WC predicts that K2SBrCl5 [I4mm] has a formation energy of -1.0 eV/atom.

r2SCAN+rVV10 gives a Vac_K[0] center in monoclinic AlKS2 [C2] (relative to the pure elements, supercell of 32 atoms) a formation energy of 4.2 eV.

PBEsol predicts that triclinic GaAlHgTe2Se2 [P1] has a hole mass (harmonic mean over directions) of 0.251 m_e, a shear modulus (Hill average) of 18.03 GPa, a Young's modulus (Hill average) of 45.63 GPa, a highest zone-centre vibration of the computed cell of 355.3 cm⁻¹, an energy of mixing from HgGa2Te2Se2 and HgAl2Te2Se2 in the P1 structure of 2.752 meV/atom and a Poisson's ratio (Hill average) of 0.265.

HSE06 predicts that Ba substituting for Cs (next to 1 Bi, 4 Cs, 3 Rb and 3 Sb) in Cs4Rb2SbBi [P-6m2] (1 in 16) (remark: doubtful: it includes the strain energy of another functional's geometry) has a substitution energy of -0.1 eV.

PBEsol gives an In_As[0] center (site 2 of 3) in monoclinic Al4InAs3Sb2 [Cm] (relative to the pure elements, supercell of 30 atoms) (remark: doubtful) a formation energy of 2.9 eV.

LDA predicts that V2Al3 [C2/m] (remark: doubtful: the average over energy may be far from the value at the Fermi level itself, and can even change the other way) has a density of states within about 0.4 eV of the Fermi level of 0.505 states/eV per atom.

HSE06 predicts that a (001) film of CaTiF6 (about 8 Å thick) has an ionization potential of 11.2 eV.

r2SCAN+SOC predicts that a Vac_Te[0] center (site 1 of 2) in monoclinic BiSc4Te2Se [P2/m] (supercell of 32 atoms) has a density of states within about 0.4 eV of the Fermi level of 0.607 states/eV per atom.